* Cu3SiO4(111) surface (No. 121): r2SCAN+U+rVV10 (remark: perhaps lowered by a distortion) surface energy 0.90 J/m^2
* Zr2Cu2In (No. 136): r²SCAN formation energy per atom -0.34 eV/atom